{"formula": "vanadium manganese selenide VMn₂Se₃", "sg": "#6", "xc": "vdW-DF2", "calculated E_LUMO − E_HOMO [eV]": 0.000}